Computed values

At the RPBE on r²SCAN geometries level, Si at the Mo position in MoP (molybdenum phosphide) in P6̄m2 (remark: not checked against measurements) shows a solution energy (against bulk Si and bulk Mo) of 3.70 eV. According to ωB97M-V/SMD//B3LYP-D4, the aqueous cleavage of the Ge-Si bond of GeH2(SiH3)-SiH3 (a cluster model of SiGe) by F⁻ (2 further explicit waters, etchant at 1 mol/L, direct path with no adduct) (remark: this method missed its lab check; ωB97M-V's barriers for Ge and SiGe are far above those from measured etch rates) has a gas-phase electronic part of the Gibbs energy barrier at 25 °C of 24.5 kJ/mol, a continuum solvation part of the Gibbs energy barrier at 25 °C of 82.8 kJ/mol, a zero-point part of the Gibbs energy barrier at 25 °C of -0.3 kJ/mol, a thermal enthalpy part of the Gibbs energy barrier at 25 °C of 2.5 kJ/mol and an entropic (-TΔS) part of the Gibbs energy barrier at 25 °C of 43.3 kJ/mol. According to r²SCAN with semicore states, an O atom (bonded to 3 Ga at 1.81 to 2.09 Å) in amorphous ternary oxide containing gallium and zinc in a mole ratio of 5 to 1 (quenched structure 6, no defects) (remark: such values missed their lab check; a learned potential made the glass) has a quadrupole coupling C_Q of ¹⁷O of 4.02 MHz. At the DFT-LDA level, a parallel GaSe homobilayer undergoing a sliding-induced stacking transition from AbbA BccB to AbbA CaaC (4 GPa out-of-plane compression, bottom-to-top site notation, anions capitalized) (remark: not checked against measurements) shows a 2D elastic constant C11 of one layer of 80.8 N/m and a 2D elastic constant C12 of one layer of 19.1 N/m. According to RPBE//rev-vdW-DF2, adsorbed SiH₃I on Co/Si-terminated CoSi₂(110) (remark: the same calculation in rev-vdW-DF2 missed its lab check) has an adsorption energy (negative if bound) of -0.54 eV and a formation energy (against SiH4(g), HI(g) and H2(g)) of -1.16 eV. According to HISS, Y at the Ca position in alpha-calcium fluoride (spin magnetic moments of 0 and 1 μB in charge states +1 and 0, respectively) (remark: one charge is never the lowest (negative U); from an extrapolated curve; such values missed their lab check) has a relaxation energy (charge 0, from the geometry of charge +1) of 1.67 eV and a Huang Rhys factor (charge 0, from the geometry of charge +1) of 39. At the optB88-vdW//rev-vdW-DF2 level, the elementary step CCN* → CN* + C* on CoAl(110) with mixed Al/Co termination (remark: not checked against measurements) shows a reaction energy (each species adsorbed separately) of -0.67 eV. At the HSE06 (partly with r²SCAN force constants) + T-matrix level, O at an interstitial site in GaN (gallium nitride) (uncharged) (remark: not checked against measurements) shows a lowest resonant phonon-scattering frequency (sharp or broad, from the scattering phase shifts) of 2.7 THz. According to DD-PBE0 on HSE06 geometries, Pt at the Zr position in baddeleyite (zirconia) (charge -1, spin 1/2, about C1 symmetry, nucleus: Pt with 6 O at 1.98 to 2.29 Å, part of the defect and with the most spin) (remark: transition-metal guests' couplings missed their lab check; this charge is never the stable one; the orbital term is left out, and may be large) has an axial ¹⁹⁵Pt hyperfine coupling b (A∥ = a + 2b) of 247 MHz. At the DD-PBE0 on HSE06 geometries level, Li on Al's site next to interstitial H in wurtzite AlN in P63mc (charge +1, spin 1, about Cs symmetry, nucleus: N with 3 Al at 1.90 to 1.94 Å and 1 Li at 2.03 Å, with the most spin, mean of 2 alike) (remark: the ground state is unsure) shows an isotropic ¹⁴N hyperfine coupling a of 9.25 MHz, an axial ¹⁴N hyperfine coupling b (A∥ = a + 2b) of 17.6 MHz, a quadrupole coupling eQVzz/h of ¹⁴N of 5.65 MHz and a net spin on the atom (in its Voronoi cell) of 0.750 electrons. At the DFT (r2SCAN) level, cubic rocksalt (B1) Zn₀.₆₇Mg₀.₃₃O doped with scandium on 8.33% of the cation sites, charge-balanced by vacancies on 4.17% of the cation sites (zero stress, one Zn₂₆Mg₁₆Sc₄O₄₈ special quasirandom structure (SQS)) (remark: the same calculation in r2SCAN+rVV10 missed its lab check) shows an energy relative to the wurtzite phase of -19.8 meV per formula unit. According to r²SCAN with HSE06 band edges, Pd at the Zn position in ordered Mg₀.₂₅Zn₀.₇₅Se in P4̄3m (ordered compound, μi set to the pure elements) (remark: not checked against measurements) has a formation energy with Fermi level in mid gap of 2.56 eV and a most stable charge with Fermi level in mid gap of 0.00 e.